DFT results

DFT-r2SCAN gives Co-doped Σ7 (321)[1̄11] symmetric tilt grain boundary in fcc Ir (substituting for Ir 0.5 Å from the boundary plane, one solute atom per 0.83 nm²) (remark: this method missed its lab check) an E_seg relative to a substitutional site in bulk Ir (negative if bound) of 0.01 eV.
DFT-r2SCAN gives Co at the coincidence interface of Ir(111) with Al-terminated α-Al2O3(0001) (substituting on the most open Ir site, one solute atom per 0.77 nm², matched at 3:1 surface cells, rotated by 30°, Al2O3 strained by -1.1% and -1.1%) (remark: not checked against measurements; an idealized interface, with no sites tried inside the Al2O3; the cell's two interfaces act on each other across the thin layer) an E_seg relative to a substitutional site in bulk Ir (negative if bound) of -0.21 eV.
DFT-r2SCAN predicts that S at the coincidence interface of Ir(111) with N-terminated wurtzite AlN(000-1) (most stable interstitial site that displaces no host atom, one solute atom per 0.77 nm², matched at 4:3 surface cells, rotated by 30°, AlN strained by 1% and 1%) (remark: not checked against measurements; an idealized interface, with no sites tried inside the AlN) has an E_seg relative to a substitutional site in bulk Ir (negative if bound) of -2.40 eV.